Calculated properties

| compound | symmetry | case | method | remark | calculated VBM–CBM gap [eV] |
|---|---|---|---|---|---|
| BeRbF3 (0 0 1) surface | P212121 | 6.3 Å film | GGA-PBEsol | - | 6.50 |
| LuNaSe2 | R-3m | - | HSE | - | 2.79 |
| TaCo6Ge6 | P6/mmm | - | HSE | - | 0.00 |
| PbCuLuSe3 | Cmcm | - | WC | - | 0.98 |
| Fe2Ru2V3 | R-3m | - | r²SCAN | doubtful | 0.00 |
| CoAs2O6 | P-31m | - | PBEsol+DMFT | not the ground state | 3.22 |
| RhNi4 | I4/m | (100) surface, 8.4 Å film | r2SCAN+rVV10 | - | 0.00 |
| CuNb2Ti (1 1 0) surface | P4mm | 9.2 Å film | HSE | - | 0.00 |